PBE0 predicts that the Y-F pair (Y_{Ca}–F_{i}) in fluorite CaF2 (remark: the host may rearrange around Y_Ca–F_i(-1)) has a pairing energy (positive if bound) for Y_{Ca}^0 + F_{i}^- ⇌ (Y_{Ca}-F_{i})^- of 0.38 eV. r²SCAN predicts that the (310) facet of ScIn(PO4)2 [I-4m2] (terminated by O over O, InPO (out of InPO2) and O, from the bulk band edges) has an electron affinity (EA) of 3.58 eV.